Q: What does r2SCAN+rVV10 give for a freestanding HfO2 membrane with (101) faces and 8 cation layers, derived from the polar oIII polymorph (Pca2_1) (1 N on O sites at the positive face and as many added H⁺ at the negative face per 36 Å² cell, polar c axis) (remark: not checked against measurements)?
A: The average bond length d_avg in cation layer 7 counted from the face on the positive side of the polarization is 2.123 Å and the average bond length d_avg in cation layer 8 counted from the face on the positive side of the polarization is 2.065 Å.

Q: What does RPBE//rev-vdW-DF2 give for SiO on the silicon-terminated PtSi(011) surface, Miller index referred to axes b < a < c (remark: the same calculation in rev-vdW-DF2 missed its lab check on binding energies)?
A: The harmonic Gibbs free energy of adsorption at 10 Pa and 200 °C is -0.77 eV, the harmonic Gibbs free energy of adsorption at 10 Pa and 300 °C is -0.52 eV and the harmonic Gibbs free energy of adsorption at 10 Pa and 400 °C is -0.27 eV.